First-principles data

monoclinic O2Zr (P21/c, monoclinic), pair made of an interstitial hydrogen atom and a vacancy on the oxygen sublattice (H_i–V_O), charge -2, spin 1/2, on the O site with 4 Zr at a mean 2.21 Å, about C1 symmetry, nucleus: Zr with 6 O at 2.08 to 2.27 Å, 3.44 Å from the atom with the most spin by HSE06 (remark: not checked against measurements) → quadrupole coupling eQVzz/h of ⁹¹Zr -37.4 MHz, field-gradient asymmetry η 0.39